Calculated properties

PBEsol predicts that Mn substituting for Mg (site 6 of 6) in Mg-Y-Cu compound Mg4YCu (Cmmm) (site fraction 1/32) has a density of states within about 0.4 eV of the Fermi level of 0.569 states/eV per atom, a spin polarisation near the Fermi level of -5.58 %, a net spin moment of the cell of 3.706 μB and a largest spin moment on one atom of 3.823 μB.
SCAN gives the Hf-V-Fe compound Hf2V3Fe (R-3m) a density of states within about 0.4 eV of the Fermi level of 0.973 states/eV per atom.
HSEsol gives ZrNb5N6 (P-6m2) a density of states within about 0.4 eV of the Fermi level of 0.176 states/eV per atom.
WC predicts that As substituting for Ge in Fe12CoGe3 (Pm-3m) (1 in 6) has a density of states within about 0.4 eV of the Fermi level of 1.040 states/eV per atom, a spin polarisation near the Fermi level of -6.21 %, a net spin moment of the cell of 46.32 μB and a largest spin moment on one atom of 2.403 μB.
HSE06 gives Ca8Pt5Au (I-4) a density of states within about 0.4 eV of the Fermi level of 0.342 states/eV per atom.
HSE06+D3(BJ) predicts that a neutral Se monovacancy (site 1 of 3) in TiSn3S5Se3 (P1) (24-atom supercell) has a density of states within about 0.4 eV of the Fermi level of 0.044 states/eV per atom.
PBEsol predicts that the Cu-Sn compound Cu2Sn3 (P6_3/mmc) has a density of states within about 0.4 eV of the Fermi level of 0.401 states/eV per atom.
HSE06 gives the Cu-Ni-Co-Al compound CuNiCo6Al4 (I4/mmm) (remark: doubtful: the cell isn't fully relaxed) a density of states within about 0.4 eV of the Fermi level of 0.263 states/eV per atom, a spin polarisation near the Fermi level of 6.44 % and a largest spin moment on one atom of 1.710 μB.
LDA gives Ru substituting for Ir (9-fold site) in Ir5Sn7 (I4mm) (1 in 15) a density of states within about 0.4 eV of the Fermi level of 0.422 states/eV per atom.
HISS predicts that Ba5Ge2Bi (Fmmm) has a density of states within about 0.4 eV of the Fermi level of 0.342 states/eV per atom.
LDA predicts that the calcium iridium nickel phosphide Ca2Ir4NiP3 (P-4m2) has a density of states within about 0.4 eV of the Fermi level of 0.555 states/eV per atom.
HSE12 predicts that Al substituting for Sn (9-fold site) in Ca-Ni-Sn compound Ca3Ni2Sn4 (C2/m) (site fraction 1/16) has a density of states within about 0.4 eV of the Fermi level of 0.335 states/eV per atom.
HSE06 gives Y substituting for Au in δ-AuSn (site fraction 1/16) a density of states within about 0.4 eV of the Fermi level of 0.334 states/eV per atom.
r2SCAN gives Sn substituting for Sb in nickel gold indium antimonide Ni2AuInSb (P3m1) (site fraction 1/6) a density of states within about 0.4 eV of the Fermi level of 0.431 states/eV per atom.
vdW-DF3-opt1 gives a neutral La antisite on the Au site (next to 3 Au) in La-Au-Cu compound La2Au3Cu (Pmm2) (24-atom supercell) a density of states within about 0.4 eV of the Fermi level of 0.747 states/eV per atom.
r2SCAN gives Au substituting for Ag in Pd3AgZn (C2/m) (1 in 6) a density of states within about 0.4 eV of the Fermi level of 0.396 states/eV per atom.
HSE03 gives As substituting for Se (site 9 of 10) in tantalum titanium tin selenide TaTi2Sn2Se10 (P3m1) (site fraction 1/30) a density of states within about 0.4 eV of the Fermi level of 0.256 states/eV per atom.
HSE03 predicts that a neutral Ga antisite on the Sc site (14-fold site) in Sc-Rh-Ga compound Sc3Rh4Ga (R-3m) (32-atom supercell) has a density of states within about 0.4 eV of the Fermi level of 0.268 states/eV per atom.
HSE06 predicts that Sn substituting for Si in Mg2Si (Pnma) (1 in 16) has a density of states within about 0.4 eV of the Fermi level of 0.145 states/eV per atom.
r2SCAN gives Cu substituting for Au (site 1 of 3) in Y-Pt-Au compound Y4PtAu3 (Pmm2) (site fraction 1/12) a density of states within about 0.4 eV of the Fermi level of 0.648 states/eV per atom.
HSE06 gives Ni substituting for Mg in magnesium scandium oxide Mg2Sc6O (Fm-3m) (site fraction 1/8) a density of states within about 0.4 eV of the Fermi level of 0.698 states/eV per atom.
rev-vdW-DF2 gives Ta3AgAu (I4mm) a density of states within about 0.4 eV of the Fermi level of 0.606 states/eV per atom.
vdW-DF2 gives the Mg-Pd-Pt-Cu compound Mg4PdPtCu6 (R-3m) a density of states within about 0.4 eV of the Fermi level of 0.308 states/eV per atom.
v2-sregTM gives τ-MnAl (P4/mmm) a density of states within about 0.4 eV of the Fermi level of 0.551 states/eV per atom, a spin polarisation near the Fermi level of -37.72 % and a largest spin moment on one atom of 2.486 μB. Experimentally, MnAl (τ, P4/mmm) has an ordered moment of 1.94 μB (for Mn).
HSEsol predicts that Cr substituting for Ti in Ti-Cu-Al compound TiCu2Al (Fm-3m) (site fraction 1/8) has a density of states within about 0.4 eV of the Fermi level of 0.287 states/eV per atom, a spin polarisation near the Fermi level of 12.13 %, a net spin moment of the cell of 3.508 μB and a largest spin moment on one atom of 3.802 μB.
PBEsol gives a neutral Sn monovacancy in Sr-Pd-Sn-Bi compound Sr3PdSn3Bi2 (P31m) (27-atom supercell) a density of states within about 0.4 eV of the Fermi level of 0.444 states/eV per atom.
HSE12 predicts that Si substituting for C in Sc2C (P-3m1) (1 in 9) has a density of states within about 0.4 eV of the Fermi level of 0.507 states/eV per atom.
PBEsol predicts that FeRh6Pt (P4/mmm) has a density of states within about 0.4 eV of the Fermi level of 1.286 states/eV per atom and a largest spin moment on one atom of 2.789 μB.
r2SCAN predicts that Bi substituting for Sn in SnGe7 (C2/m) (1 in 4) has a density of states within about 0.4 eV of the Fermi level of 0.148 states/eV per atom.
r2SCAN gives a neutral Al-on-Ga antisite in Co3GaAl3 (R-3m) (28-atom cell) a density of states within about 0.4 eV of the Fermi level of 0.400 states/eV per atom, a spin polarisation near the Fermi level of 26.57 %, a net spin moment of the cell of 4.198 μB and a largest spin moment on one atom of 0.425 μB.
HSEsol gives Al substituting for Ge in yttrium platinum germanide YPt2Ge (Pnma) (site fraction 1/8) a density of states within about 0.4 eV of the Fermi level of 0.272 states/eV per atom.
AM05 gives a neutral Al antisite on the Mg site (next to 2 Cu and 10 Mg) in Mg-Cu-Al compound Mg14CuAl (P-6m2) (48-atom supercell) (remark: doubtful) a density of states within about 0.4 eV of the Fermi level of 0.364 states/eV per atom.